First-principles data

When in-plane O diffusion at the Rh(111)/TiN(111) coincidence interface (N-terminated TiN) (coincidence-site match of 16:13 surface cells, θ = 13.9°, TiN strain -0.4%, -0.4%) is calculated with r²SCAN (remark: this method missed its lab check; an idealized interface; metastable, as the host can rebuild around the defect), the segregation energy referenced to the solute's lowest-energy site in bulk Rh (negative values favor segregation) is -1.21 eV.
When O at the Σ9 (114)[1-10] symmetric tilt grain boundary in fcc Rh (0.82 solute atoms per nm²) is calculated with PBEsol (remark: the same calculation in r2SCAN missed its lab check), the most negative segregation energy among the sites, from the most stable site in bulk Rh (negative = attractive) is -1.30 eV.